According to HSE06 hybrid DFT, Sc3In2AlN6 [P2/m] has a formation energy of -1.08 eV/atom. At the HSE06 hybrid DFT level, Y₂PdGe [#38] (remark: doubtful: it includes the strain energy of another functional's geometry) shows a formation energy of -1.05 eV/atom.